ordered W0.75Mo0.25O3 in I4mm, no. 107, -1.2% equibiaxial strain in (001) / PW91 (remark: doubtful: the gap is so narrow that the bands may be inverted) / effective mass of electrons: 0.23 m0